Simulation summary

| formula | symmetry | system | theory | total energy with respect to the P-6m2 configuration with 38% unlike-atom pairs [meV atom⁻¹] |
|---|---|---|---|---|
| Hf₃Zr₅N₈ | P-6m2 | P-6m2 chemical order, 12% hetero-pairs | MACE-MPA-0 (machine-learned potential) | 4.554 |